Simulation summary

Formula	Functional	Remark	Result
one adsorbed Co atom on an Mo(110) substrate	transition-state theory on PBEsol with r2SCAN+rVV10's prefactor	the same calculation in r2SCAN+rVV10 missed its lab check on barriers; functionals disagree on its spin	rate per path of hopping in the easiest direction (25 °C) 2100 s⁻¹; rate per path of hopping in the easiest direction (100 °C) 140000 s⁻¹; rate per path of hopping in the easiest direction (250 °C) 1.7e+07 s⁻¹; rate per path of hopping in the easiest direction (400 °C) 2.4e+08 s⁻¹
single Ru adatom on the W_0.75Zr_0.25 top layer of W(110)	transition-state theory on RPBE with r2SCAN+rVV10's prefactor	not checked against measurements; the added element's arrangement is assumed	rate per path of hopping in the easiest direction (25 °C) 5.3e-17 s⁻¹; rate per path of hopping in the easiest direction (100 °C) 3.2e-11 s⁻¹; rate per path of hopping in the easiest direction (250 °C) 0.00012 s⁻¹; rate per path of hopping in the easiest direction (400 °C) 0.54 s⁻¹
one Mo atom adsorbed on two W monolayers grown pseudomorphically on Ta(110)	transition-state theory on PBEsol with r2SCAN+rVV10's prefactor	not checked against measurements; the added element's arrangement is assumed	rate per path of hopping in the easiest direction (25 °C) 0.0073 s⁻¹; rate per path of hopping in the easiest direction (100 °C) 5.7 s⁻¹; rate per path of hopping in the easiest direction (250 °C) 11000 s⁻¹; rate per path of hopping in the easiest direction (400 °C) 740000 s⁻¹
a single Mo adatom on Cu(100) under 3% of biaxial tension	transition-state theory on RPBE with r2SCAN+rVV10's prefactor	not checked against measurements	rate per path of hopping in the easiest direction (25 °C) 12000 s⁻¹; rate per path of hopping in the easiest direction (100 °C) 560000 s⁻¹; rate per path of hopping in the easiest direction (250 °C) 4.7e+07 s⁻¹; rate per path of hopping in the easiest direction (400 °C) 5.4e+08 s⁻¹
a single Mo adatom on Ru(0001) with Ta in a quarter of its top layer	transition-state theory on RPBE with r2SCAN+rVV10's prefactor	not checked against measurements; the added element's arrangement is assumed	rate per path of hopping in the easiest direction (25 °C) 4.3e-11 s⁻¹; rate per path of hopping in the easiest direction (100 °C) 1.7e-06 s⁻¹; rate per path of hopping in the easiest direction (250 °C) 0.31 s⁻¹; rate per path of hopping in the easiest direction (400 °C) 250 s⁻¹
one adsorbed Al atom on an Ti(0001) substrate	transition-state theory on PBEsol	the same calculation in r2SCAN+rVV10 missed its lab check on barriers; the program warned about an electronic state; only a scale, as the barrier is under 3 kT	rate per path of hopping in the easiest direction (25 °C) 5.5e+11 s⁻¹; rate per path of hopping in the easiest direction (100 °C) 8.3e+11 s⁻¹; rate per path of hopping in the easiest direction (250 °C) 1.3e+12 s⁻¹; rate per path of hopping in the easiest direction (400 °C) 1.7e+12 s⁻¹
aluminum adatom on graphene	transition-state theory on r2SCAN+rVV10	this method missed its lab check on barriers	rate per path of hopping in the easiest direction (25 °C) 4.2e+10 s⁻¹; rate per path of hopping in the easiest direction (100 °C) 9.3e+10 s⁻¹
single Ir adatom on the Ir_0.75Mo_0.25 surface alloy on Ir(111) (alloyed in the top layer only)	transition-state theory on RPBE with r2SCAN+rVV10's prefactor	not checked against measurements; the added element's arrangement is assumed	rate per path of hopping in the easiest direction (25 °C) 0.029 s⁻¹; rate per path of hopping in the easiest direction (100 °C) 19 s⁻¹; rate per path of hopping in the easiest direction (250 °C) 29000 s⁻¹; rate per path of hopping in the easiest direction (400 °C) 1.7e+06 s⁻¹
single Cu adatom on θ-TaN(0001), with a full layer of NH in the places of the next N	transition-state theory on RPBE with rev-vdW-DF2's prefactor	the same calculation in r2SCAN+rVV10 missed its lab check on barriers; an idealized termination	rate per path of hopping in the easiest direction (25 °C) 2.6e+08 s⁻¹; rate per path of hopping in the easiest direction (100 °C) 2.1e+09 s⁻¹; rate per path of hopping in the easiest direction (250 °C) 2.3e+10 s⁻¹; rate per path of hopping in the easiest direction (400 °C) 8.6e+10 s⁻¹
Au adatom on Au(111), ε_biax = −1.5%	transition-state theory on RPBE with r2SCAN+rVV10's prefactor	not checked against measurements	rate per path of hopping in the easiest direction (25 °C) 3e+10 s⁻¹; rate per path of hopping in the easiest direction (100 °C) 6.4e+10 s⁻¹
Mg/MgO(100) (single adatom, bare surface)	transition-state theory on rev-vdW-DF2 with r2SCAN+rVV10's prefactor	the same calculation in r2SCAN+rVV10 missed its lab check on barriers	rate per path of hopping in the easiest direction (25 °C) 4.2e+10 s⁻¹; rate per path of hopping in the easiest direction (100 °C) 1.5e+11 s⁻¹; rate per path of hopping in the easiest direction (250 °C) 6.5e+11 s⁻¹
one Ru atom adsorbed on two Cu monolayers grown pseudomorphically on Rh(111)	transition-state theory on RPBE	not checked against measurements; the search for paths was incomplete; the added element's arrangement is assumed; the prefactor is assumed, and may be tenfold off; only a scale, as the barrier is under 3 kT	rate per path of hopping in the easiest direction (25 °C) 1.8e+12 s⁻¹; rate per path of hopping in the easiest direction (100 °C) 2.9e+12 s⁻¹; rate per path of hopping in the easiest direction (250 °C) 5.4e+12 s⁻¹; rate per path of hopping in the easiest direction (400 °C) 8.1e+12 s⁻¹
one adsorbed Au atom on an Pt(111) substrate	transition-state theory on PBEsol with r2SCAN+rVV10's prefactor	the same calculation in r2SCAN+rVV10 missed its lab check on barriers	rate per path of hopping in the easiest direction (25 °C) 4.6e+08 s⁻¹; rate per path of hopping in the easiest direction (100 °C) 2.3e+09 s⁻¹; rate per path of hopping in the easiest direction (250 °C) 1.5e+10 s⁻¹; rate per path of hopping in the easiest direction (400 °C) 4.1e+10 s⁻¹
one adsorbed W atom on an Pd(111) substrate	transition-state theory on PBEsol	the same calculation in r2SCAN+rVV10 missed its lab check on barriers; only a scale, as the barrier is under 3 kT	rate per path of hopping in the easiest direction (25 °C) 2.3e+11 s⁻¹; rate per path of hopping in the easiest direction (100 °C) 3.7e+11 s⁻¹; rate per path of hopping in the easiest direction (250 °C) 6.3e+11 s⁻¹; rate per path of hopping in the easiest direction (400 °C) 8.5e+11 s⁻¹
single niobium adatom on bare TiN(111) ending in Ti	transition-state theory on RPBE with rev-vdW-DF2's prefactor	the same calculation in r2SCAN+rVV10 missed its lab check on barriers; the program warned about an electronic state; the slab's magnetism may be an artefact	rate per path of hopping in the easiest direction (25 °C) 2.1e+09 s⁻¹; rate per path of hopping in the easiest direction (100 °C) 8.6e+09 s⁻¹; rate per path of hopping in the easiest direction (250 °C) 4.3e+10 s⁻¹; rate per path of hopping in the easiest direction (400 °C) 1.1e+11 s⁻¹
Pt/AlN(101̄0) (single adatom, bare surface)	transition-state theory on HSE06//r2SCAN+rVV10 with r2SCAN+rVV10's prefactor	the same calculation in r2SCAN+rVV10 missed its lab check on barriers	rate per path of hopping in the easiest direction (25 °C) 1.1 s⁻¹; rate per path of hopping in the easiest direction (100 °C) 330 s⁻¹; rate per path of hopping in the easiest direction (250 °C) 230000 s⁻¹; rate per path of hopping in the easiest direction (400 °C) 8.4e+06 s⁻¹
adsorbed Ag monomer on clean α-Al₂O₃(0001)	transition-state theory on HSE06//r2SCAN+rVV10	the same calculation in r2SCAN+rVV10 missed its lab check on barriers; the prefactor is assumed, and may be tenfold off	rate per path of hopping in the easiest direction (25 °C) 8e+09 s⁻¹; rate per path of hopping in the easiest direction (100 °C) 3.8e+10 s⁻¹; rate per path of hopping in the easiest direction (250 °C) 2.5e+11 s⁻¹
one adsorbed Mo atom on an Nb(110) substrate	transition-state theory on RPBE with r2SCAN+rVV10's prefactor	the same calculation in r2SCAN+rVV10 missed its lab check on barriers	rate per path of hopping in the easiest direction (25 °C) 320000 s⁻¹; rate per path of hopping in the easiest direction (100 °C) 7.3e+06 s⁻¹; rate per path of hopping in the easiest direction (250 °C) 2.6e+08 s⁻¹; rate per path of hopping in the easiest direction (400 °C) 1.9e+09 s⁻¹
a single Co adatom on Co(0001) with a quarter monolayer of C	transition-state theory on RPBE	not checked against measurements; the added element's arrangement is assumed	rate per path of hopping in the easiest direction (25 °C) 0.023 s⁻¹; rate per path of hopping in the easiest direction (100 °C) 20 s⁻¹; rate per path of hopping in the easiest direction (250 °C) 44000 s⁻¹; rate per path of hopping in the easiest direction (400 °C) 3.2e+06 s⁻¹
one copper atom adsorbed on a 1T-phase PtSe₂ monolayer	transition-state theory on r2SCAN+rVV10	this method missed its lab check on barriers; may depend on the cell and k-mesh	rate per path of hopping in the easiest direction (25 °C) 1.1e+09 s⁻¹; rate per path of hopping in the easiest direction (100 °C) 4.8e+09 s⁻¹; rate per path of hopping in the easiest direction (250 °C) 2.7e+10 s⁻¹; rate per path of hopping in the easiest direction (400 °C) 6.9e+10 s⁻¹
a single Mo adatom on monolayer MoSe2	transition-state theory on HSE06//r2SCAN+rVV10 with r2SCAN+rVV10's prefactor	the same calculation in r2SCAN+rVV10 missed its lab check on barriers; functionals disagree on its spin; only a scale, as the barrier is under 3 kT	rate per path of hopping in the easiest direction (100 °C) 1.2e+11 s⁻¹; rate per path of hopping in the easiest direction (250 °C) 2.8e+11 s⁻¹; rate per path of hopping in the easiest direction (400 °C) 4.5e+11 s⁻¹